Computed values

hexagonal YPd2Al3 in #191 ((10-10) plane strained biaxially by +3%, remaining dimensions unchanged) was studied in PBEsol (remark: without LO-TO splitting), where its highest optical phonon frequency at Γ equals 427 cm⁻¹.
Within r2SCAN, tetragonal LaCoSi3 in #107 is found to have an electronic density of states near the Fermi level (within about 0.2 eV) of 0.360 states/eV per atom, a direction-averaged ω_p of 3.834 eV, a free-carrier plasma energy in the ab plane of 4.000 eV, an ω_p ∥ c of 3.480 eV, a (ρλ)_avg over directions of 17.84 10⁻¹⁶ Ω m² and an in-plane ρ_0 × λ (⊥ c) of 17.24 10⁻¹⁶ Ω m².